[HSE06@PBE] tetragonal Li2HfWO6 [P4/m]: theoretical band gap E_g = 3.88 eV